Formula & Space group & Case & Functional & Mean distance to the nearest neighbour [Å] & Distance between the film's outermost nuclei [Å] & Shortest distance between two atoms [Å] \\
\hline
YB4 (yttrium tetraboride) & P4/mbm & (100) facet, 3.5 Å thin film & GGA-PBE & 1.820 & 2.418 & 1.534 \\